{"formula": "Ba2 In1 Pd3 Sn4", "sg": "P-4m2", "case": "119Sn Mössbauer resonance", "xc": "r2SCAN", "average isomer shift relative to CaSnO3 or SnO2 [mm/s]": 1.98}
{"formula": "Ag1 Au1 Sn2", "sg": "P2_1/m", "case": "119Sn Mössbauer resonance", "xc": "r2SCAN", "average isomer shift relative to CaSnO3 or SnO2 [mm/s]": 2.56}
{"formula": "Ag1 In3 Sn4 Sr2", "sg": "P-4m2", "case": "119Sn Mössbauer resonance", "xc": "r2SCAN", "average isomer shift relative to CaSnO3 or SnO2 [mm/s]": 2.22}
{"formula": "La3 Mn4 Sn4", "sg": "Immm", "case": "119Sn Mössbauer resonance", "xc": "r2SCAN", "average isomer shift relative to CaSnO3 or SnO2 [mm/s]": 1.74}
{"formula": "Co1 Sn3", "sg": "I4_1/acd", "case": "119Sn Mössbauer resonance", "xc": "r2SCAN", "average isomer shift relative to CaSnO3 or SnO2 [mm/s]": 2.19}
{"formula": "Ca2 In1 Sn5", "sg": "Pbam", "case": "119Sn Mössbauer resonance", "xc": "r2SCAN", "average isomer shift relative to CaSnO3 or SnO2 [mm/s]": 2.57}
{"formula": "La2Rh3Sn5", "sg": "Ibam", "case": "119Sn Mössbauer spectrum", "xc": "r2SCAN", "average isomer shift relative to CaSnO3 or SnO2 [mm/s]": 1.80}
{"formula": "Cu2 Sn4 Y3", "sg": "C2/m", "case": "119Sn Mössbauer resonance", "xc": "r2SCAN", "average isomer shift relative to CaSnO3 or SnO2 [mm/s]": 1.75}
{"formula": "Ba1 Ni1 Sn3", "sg": "I4mm", "case": "119Sn Mössbauer resonance", "xc": "r2SCAN", "average isomer shift relative to CaSnO3 or SnO2 [mm/s]": 2.21}
{"formula": "Fe5Sn7", "sg": "I4mm", "case": "119Sn Mössbauer spectrum", "xc": "r2SCAN", "average isomer shift relative to CaSnO3 or SnO2 [mm/s]": 2.15}
{"formula": "Cs2HgSn3S8", "sg": "P212121", "case": "119Sn Mössbauer spectrum", "xc": "r²SCAN+rVV10", "average isomer shift relative to CaSnO3 or SnO2 [mm/s]": 1.35}
{"formula": "Ca2 Ni3 Pd1 Sn4", "sg": "P-4m2", "case": "119Sn Mössbauer resonance", "xc": "r2SCAN", "average isomer shift relative to CaSnO3 or SnO2 [mm/s]": 1.76}
{"formula": "Ni15ZnSn4", "sg": "P4/mmm", "case": "119Sn Mössbauer spectrum", "xc": "r2SCAN", "average isomer shift relative to CaSnO3 or SnO2 [mm/s]": 1.40}
{"formula": "Ca4MgSn3", "sg": "I4/mcm", "case": "119Sn Mössbauer spectrum", "xc": "r2SCAN", "average isomer shift relative to CaSnO3 or SnO2 [mm/s]": 1.90}
{"formula": "Pd12 Sb1 Sn3", "sg": "P4/mmm", "case": "119Sn Mössbauer resonance", "xc": "r2SCAN", "average isomer shift relative to CaSnO3 or SnO2 [mm/s]": 1.69}
{"formula": "ordered PdSn0.75Ge0.25", "sg": "Pm", "case": "119Sn Mössbauer resonance", "xc": "r2SCAN", "average isomer shift relative to CaSnO3 or SnO2 [mm/s]": 1.95}
{"formula": "Au4 Ba1 Sn6", "sg": "P-6m2", "case": "119Sn Mössbauer resonance", "xc": "r2SCAN", "average isomer shift relative to CaSnO3 or SnO2 [mm/s]": 2.65}
{"formula": "Au1 Ca2 Pd3 Sn4", "sg": "P-4m2", "case": "119Sn Mössbauer resonance", "xc": "r2SCAN", "average isomer shift relative to CaSnO3 or SnO2 [mm/s]": 1.81}
{"formula": "Ca2 Mg1 Pd3 Sn4", "sg": "P-4m2", "case": "119Sn Mössbauer resonance", "xc": "r2SCAN", "average isomer shift relative to CaSnO3 or SnO2 [mm/s]": 1.84}
{"formula": "IrPt2Sn4", "sg": "R-3m", "case": "119Sn Mössbauer spectrum", "xc": "r2SCAN", "average isomer shift relative to CaSnO3 or SnO2 [mm/s]": 1.86}
{"formula": "Se3 Sn2 Sr1", "sg": "Pmc2_1", "case": "119Sn Mössbauer resonance", "xc": "r²SCAN+rVV10", "average isomer shift relative to CaSnO3 or SnO2 [mm/s]": 3.48}
{"formula": "Cu2 La3 Sn4", "sg": "C2/m", "case": "119Sn Mössbauer resonance", "xc": "r2SCAN", "average isomer shift relative to CaSnO3 or SnO2 [mm/s]": 1.89}
{"formula": "Sb1 Sn5 Te4", "sg": "I4/mmm", "case": "119Sn Mössbauer resonance", "xc": "r²SCAN+rVV10", "average isomer shift relative to CaSnO3 or SnO2 [mm/s]": 3.25}
{"formula": "Se3 Sn3 Te1", "sg": "P2_1/m", "case": "119Sn Mössbauer resonance", "xc": "r²SCAN+rVV10", "average isomer shift relative to CaSnO3 or SnO2 [mm/s]": 2.85}
{"formula": "In1 Pt4 Sn3 Y2", "sg": "P-4m2", "case": "119Sn Mössbauer resonance", "xc": "r2SCAN", "average isomer shift relative to CaSnO3 or SnO2 [mm/s]": 1.47}
{"formula": "Mg2PtSn2", "sg": "P-1", "case": "119Sn Mössbauer spectrum", "xc": "r2SCAN", "average isomer shift relative to CaSnO3 or SnO2 [mm/s]": 1.94}
{"formula": "Sb1 Se2 Sn4 Te1", "sg": "P2/m", "case": "119Sn Mössbauer resonance", "xc": "r²SCAN+rVV10", "average isomer shift relative to CaSnO3 or SnO2 [mm/s]": 3.24}
{"formula": "Rh4 Sn6 Sr1", "sg": "I-42m", "case": "119Sn Mössbauer resonance", "xc": "r2SCAN", "average isomer shift relative to CaSnO3 or SnO2 [mm/s]": 1.92}
{"formula": "Au3 La2 Pt1 Sn4", "sg": "P-4m2", "case": "119Sn Mössbauer resonance", "xc": "r2SCAN", "average isomer shift relative to CaSnO3 or SnO2 [mm/s]": 1.86}
{"formula": "Pd6 Sn4 Y1", "sg": "P-6m2", "case": "119Sn Mössbauer resonance", "xc": "r2SCAN", "average isomer shift relative to CaSnO3 or SnO2 [mm/s]": 1.69}
{"formula": "La1 Se6 Sn3", "sg": "P2_1/m", "case": "119Sn Mössbauer resonance", "xc": "r²SCAN+rVV10", "average isomer shift relative to CaSnO3 or SnO2 [mm/s]": 2.62}
{"formula": "RbKSn2As2", "sg": "P3m1", "case": "119Sn Mössbauer spectrum", "xc": "r²SCAN+rVV10", "average isomer shift relative to CaSnO3 or SnO2 [mm/s]": 2.37}